{"formula": "trigonal Y-Hf-Ru compound YHf2Ru3", "sg": "P-3m1", "xc": "DFT (r2SCAN)", "energy of formation [eV/atom]": -0.66}